CaCoMnSi₂ in I-4m2 was studied in r2SCAN, where its mean net atomic charge of Ca from Bader analysis equals 1.37 e, its mean net atomic charge of Mn from Bader analysis equals 0.30 e, its mean net atomic charge of Co from Bader analysis equals -0.43 e and its mean net atomic charge of Si from Bader analysis equals -0.62 e.

Within r²SCAN+rVV10, Cs₂Sb₂Zr in Ibam is found to have a mean net atomic charge of Cs from Bader analysis of 0.74 e, a mean net atomic charge of Zr from Bader analysis of 1.52 e and a mean net atomic charge of Sb from Bader analysis of -1.49 e.

Na2Mg2WO6 in C2/m was studied in r2SCAN, where its mean net atomic charge of Na from Bader analysis equals 0.88 e, its mean net atomic charge of Mg from Bader analysis equals 1.76 e, its mean net atomic charge of W from Bader analysis equals 3.13 e and its mean net atomic charge of O from Bader analysis equals -1.40 e.

Within r2SCAN, Tl2VSe2F in P21/m is found to have a mean net atomic charge of Tl from Bader analysis of 0.68 e, a mean net atomic charge of V from Bader analysis of 1.38 e, a mean net atomic charge of Se from Bader analysis of -0.96 e and a mean net atomic charge of F from Bader analysis of -0.81 e.

CaSnO₃ (calcium tin oxide) in P2₁/c was studied in r2SCAN, where its mean net atomic charge of Ca from Bader analysis equals 1.60 e, its mean net atomic charge of Sn from Bader analysis equals 2.53 e and its mean net atomic charge of O from Bader analysis equals -1.38 e.

Ba3Pd4Bi2 in C2/m was studied in r²SCAN+rVV10, where its mean net atomic charge of Ba from Bader analysis equals 1.24 e, its mean net atomic charge of Pd from Bader analysis equals -0.69 e and its mean net atomic charge of Bi from Bader analysis equals -0.48 e.

Sr2Au3Zn in Fmmm was studied in r2SCAN, where its mean net atomic charge of Sr from Bader analysis equals 1.44 e, its mean net atomic charge of Au from Bader analysis equals -0.97 e and its mean net atomic charge of Zn from Bader analysis equals 0.02 e.

Within r2SCAN, Ag₄Zn in I4/mmm is found to have a mean net atomic charge of Ag from Bader analysis of -0.07 e and a mean net atomic charge of Zn from Bader analysis of 0.28 e.

Cr₅P₃U in P2₁/m was studied in r2SCAN, where its mean net atomic charge of U from Bader analysis equals 1.45 e, its mean net atomic charge of Cr from Bader analysis equals 0.65 e and its mean net atomic charge of P from Bader analysis equals -1.56 e.

FeO₄VZn in C2/m was studied in r²SCAN+U, where its mean net atomic charge of Zn from Bader analysis equals 1.35 e, its mean net atomic charge of Fe from Bader analysis equals 1.89 e, its mean net atomic charge of V from Bader analysis equals 1.96 e and its mean net atomic charge of O from Bader analysis equals -1.30 e.

Within r²SCAN+rVV10, ScSe₃Y in Imm2 is found to have a mean net atomic charge of Y from Bader analysis of 1.94 e, a mean net atomic charge of Sc from Bader analysis of 1.82 e and a mean net atomic charge of Se from Bader analysis of -1.25 e.

Within r2SCAN, Ga₃Mg₂Ru in P6₃/mmc is found to have a mean net atomic charge of Mg from Bader analysis of 1.59 e, a mean net atomic charge of Ru from Bader analysis of -1.69 e and a mean net atomic charge of Ga from Bader analysis of -0.50 e.

AgCdCl₆Tl in P-31c was studied in r²SCAN+rVV10, where its mean net atomic charge of Tl from Bader analysis equals 1.38 e, its mean net atomic charge of Ag from Bader analysis equals 0.69 e, its mean net atomic charge of Cd from Bader analysis equals 1.22 e and its mean net atomic charge of Cl from Bader analysis equals -0.55 e.

C₁₈H₁₄Cl₂PdSe₂ in P-1 was studied in r²SCAN+rVV10, where its mean net atomic charge of Pd from Bader analysis equals 0.41 e, its mean net atomic charge of C from Bader analysis equals -0.07 e, its mean net atomic charge of H from Bader analysis equals 0.07 e, its mean net atomic charge of Se from Bader analysis equals 0.51 e and its mean net atomic charge of Cl from Bader analysis equals -0.58 e.

Within r2SCAN, Al₄MnSe₈Zn in C2 is found to have a mean net atomic charge of Zn from Bader analysis of 0.84 e, a mean net atomic charge of Mn from Bader analysis of 1.14 e, a mean net atomic charge of Al from Bader analysis of 2.22 e and a mean net atomic charge of Se from Bader analysis of -1.36 e.

Within r2SCAN, MgS₄ScTi in Imma is found to have a mean net atomic charge of Mg from Bader analysis of 1.68 e, a mean net atomic charge of Sc from Bader analysis of 1.89 e, a mean net atomic charge of Ti from Bader analysis of 1.75 e and a mean net atomic charge of S from Bader analysis of -1.33 e.

Sr8Bi5As in I-4 was studied in r²SCAN+rVV10, where its mean net atomic charge of Sr from Bader analysis equals 1.36 e, its mean net atomic charge of Bi from Bader analysis equals -1.77 e and its mean net atomic charge of As from Bader analysis equals -2.00 e.

Ag₂CuS₂ in Immm was studied in r2SCAN, where its mean net atomic charge of Ag from Bader analysis equals 0.37 e, its mean net atomic charge of Cu from Bader analysis equals 0.66 e and its mean net atomic charge of S from Bader analysis equals -0.70 e.

Within r²SCAN+rVV10, HgMgSe₂ in R3m is found to have a mean net atomic charge of Mg from Bader analysis of 1.65 e, a mean net atomic charge of Hg from Bader analysis of 0.43 e and a mean net atomic charge of Se from Bader analysis of -1.04 e.

Bi₂Ga₂La₅ in Cmce was studied in r²SCAN+rVV10, where its mean net atomic charge of La from Bader analysis equals 1.32 e, its mean net atomic charge of Ga from Bader analysis equals -1.68 e and its mean net atomic charge of Bi from Bader analysis equals -1.61 e.

Cs3Na2InI6 in C2/m was studied in r²SCAN+rVV10, where its mean net atomic charge of Cs from Bader analysis equals 0.80 e, its mean net atomic charge of Na from Bader analysis equals 0.88 e, its mean net atomic charge of In from Bader analysis equals 0.63 e and its mean net atomic charge of I from Bader analysis equals -0.80 e.

Within r2SCAN, Ca₂GaO₆Ta in C2/m is found to have a mean net atomic charge of Ca from Bader analysis of 1.61 e, a mean net atomic charge of Ga from Bader analysis of 2.04 e, a mean net atomic charge of Ta from Bader analysis of 2.99 e and a mean net atomic charge of O from Bader analysis of -1.38 e.

Within r2SCAN, GaRu₅Ti₄ in P4/mmm is found to have a mean net atomic charge of Ti from Bader analysis of 1.46 e, a mean net atomic charge of Ru from Bader analysis of -1.25 e and a mean net atomic charge of Ga from Bader analysis of 0.41 e.

Within r2SCAN, Bi₃Zr₄ in I-43d is found to have a mean net atomic charge of Zr from Bader analysis of 1.08 e and a mean net atomic charge of Bi from Bader analysis of -1.44 e.